Calculated properties

- SnB$_2$O$_3$F$_2$ in P31m, element: F, hole: half: r2SCAN, with half a hole F K-edge position E$_0$ (first inflection, half core hole) 688.2 eV, energy of the first F K-edge XANES peak in the half-core-hole approximation 688.9 eV, half-core-hole F K-edge XANES first-peak cross-section 0.443 Mb, energy of the strongest F K-edge peak with a half core hole 696.9 eV